Computed values

* Au1 Ca1 Ge1 Y1 (110) surface (F-43m), 10.1 Å thick layer: r²SCAN+SOC surface energy per unit area 0.82 J/m^2
* Hf1 La2 Pt2 Zr1 (C2/c), neutral interstitial neon atom (Ne_{i}), relative to the pure elements, supercell of 24 atoms: r²SCAN+SOC (remark: doubtful: it includes the strain energy of another functional's geometry) defect formation energy 1.85 eV
* C3 W2 (Imm2): PET-MAD-S 1.6 (machine-learned potential) ΔEf 0.73 eV/atom
* FeCuSb2Te2 (Pmc21): LDA+SOC (remark: not the ground state) electronic density of states near the Fermi level (within about 0.4 eV) 0.742 states/eV per atom, largest atomic spin magnetic moment 2.158 μ_B, maximum absolute m_orb over all atomic sites 0.162 μ_B
* Al1 As2 Ga5 Sb4 (Pm), silicon dopant on an antimony site (Si_{Sb}) (site 2 of 4), with 12.5% silicon: r2SCAN a 7.257 angstrom, lattice parameter b 4.190 angstrom, unit cell dimension c 10.32 angstrom, mean distance between the dopant and its 4 nearest neighbours 2.419 angstrom, volume change per atom -2.439 %
* As1 Ga1 In2 P2 (Cm), neutral vacant indium site (Va_{In}) (site 1 of 4), 36-atom host supercell: r2SCAN (remark: doubtful: the moment doesn't fit the electron count, so bands are partly filled on this k-mesh) M_tot per cell 2.497 μ_B, largest atomic spin magnetic moment 0.435 μ_B
* Si4 Sn1 (Imm2), indium dopant on a tin site (In_{Sn}), 1 in every 10 substituted: PET-MAD-S 1.6 (machine-learned potential) substitution energy 0.27 eV
* Ag3 Mg4 (R-3), neutral vacant magnesium site (Va_{Mg}) (next to 6 Ag and 8 Mg), Ag-rich environment, 28 atoms per supercell: PET-OMat-S (machine-learned potential) defect formation energy -0.04 eV
* Al4 In1 P3 Sb2 (11-20) surface (R3m), 4.1 Å thick layer: sX-LDA theoretical Eg (direct) 2.191 eV
* Ti2STe3 (Pm): r²SCAN+rVV10 electronic density of states near the Fermi level (within about 0.2 eV) 0.326 states/eV per atom
* As1 Au1 Sr1 (110) surface (I4_1md), 12.4 Å thick layer: PBEsol ionization energy 3.73 eV
* Al2 Pd1 Ti3 (100) surface (Cmmm), 3.8 Å thick layer: PBEsol electronic density of states near the Fermi level (within about 0.2 eV) 1.939 states/eV per atom
* Au1 Sb2 Sn1 (100) surface (Cmmm), 8.8 Å thick layer: PBEsol theoretical Eg 0.00 eV
* NpAsS (P4/nmm): r2SCAN electronic density of states near the Fermi level (within about 0.2 eV) 0.498 states/eV per atom, DOS spin polarization near EF 69.57 %, largest atomic spin magnetic moment 3.556 μ_B
* Ac1 Li3 P2 (P-3m1): r2SCAN bulk modulus B0 56 GPa
* tantalum diboride (P-3m1): HSE06 electronic density of states near the Fermi level (within about 0.4 eV) 0.292 states/eV per atom
* RuIn3 (P42/mnm), (100) surface, 17.5 Å film: r2SCAN WF 4.05 eV
* Co3 Ni2 Rh1 (11-20) surface (P3m1), 6.3 Å thick layer: r2SCAN net magnetization 1.40 μ_B/atom
* Al4 Ga1 Y5 (P4/mmm): MACE-MPA-0 (machine-learned potential) bulk modulus B0 64 GPa
* Fr2 Ni1 O2 (I4/mmm): PBEsol largest atomic spin magnetic moment 1.198 μ_B
* Cd4 Hg1 S6 Zn1 (P3m1), neutral mercury-on-sulfur antisite (Hg_{S}) (site 5 of 6), 36-atom host supercell: r²SCAN+D3(BJ)-ATM (remark: doubtful: the moment doesn't fit the electron count, so bands are partly filled on this k-mesh) M_tot per cell 1.875 μ_B, largest atomic spin magnetic moment 0.181 μ_B
* HfMo2 (Fd-3m): r2SCAN a 7.545 angstrom; vs experiment: a = 7.555 Å (η, MgCu2 type)
* half-Heusler ScNiSb (110) surface (F-43m), 8.5 Å thick layer: PBEsol surface energy per unit area 1.59 J/m^2
* Al2 Cr1 Mn1 (110) surface (P4mm), 10.2 Å thick layer: PBEsol WF 4.58 eV
* Cd1 Mg1 Se2 (Cm), tellurium dopant on a selenium site (Te_{Se}) (site 5 of 6), 1 in every 18 substituted: r2SCAN theoretical max. energy gap near EF 2.017 eV, theoretical HOMO-LUMO gap 2.017 eV
* C6 Nb1 Ru4 Ta3 (P1): PET-OMat-S (machine-learned potential) arithmetic mean of the Voigt and Reuss shear moduli 106.1 GPa, Young's modulus (Voigt–Reuss–Hill average) 267.8 GPa, frequency of the highest optical mode at Γ in the computed cell 714.2 cm^-1, ΔE_mix vs. C2/m Ru2Ta2C3 and C2/m Ru2Nb2C3 -0.039 meV atom⁻¹, Hill-averaged Poisson ratio 0.262, longitudinal sound velocity vl (polycrystalline) 5.483 km s⁻¹
* Ge4 La3 Pd1 Pt1 (Cm): r2SCAN mean separation ⟨d⟩ between platinum and its 3 closest neighbors 2.473 angstrom, mean separation ⟨d⟩ between palladium and its 3 closest neighbors 2.474 angstrom
* Ni1 Ru1 Si2 Ta2 (11-20) surface (R3m), 4.1 Å thick layer: r2SCAN (remark: doubtful: the gap is so narrow that the bands may be crossed or inverted) theoretical Eg 0.09 eV
* Ge5 Sn1 Te6 (Cm), neutral tin-on-tellurium antisite (Sn_{Te}) (site 5 of 6), 36-atom host supercell: HSE06 theoretical max. energy gap near EF 0.528 eV, theoretical HOMO-LUMO gap 0.000 eV
* strontium orthogermanate (P2_1/c), palladium dopant on a germanium site (Pd_{Ge}), 1 in every 4 substituted: PBEsol substitution energy 6.45 eV
* SnMoSe4 (Cm): r²SCAN+rVV10 a 12.31 angstrom, lattice parameter b 3.514 angstrom, unit cell dimension c 6.564 angstrom, mass density 6.305 g/cm³, avg. NN distance rNN 2.572 angstrom, β (conventional cell) 100.1 °
* Cd4 Mg1 Te5 (R3m), antimony dopant on a tellurium site (Sb_{Te}) (site 4 of 5), 1 in every 20 substituted: HSE06 theoretical HOMO-LUMO gap 0.000 eV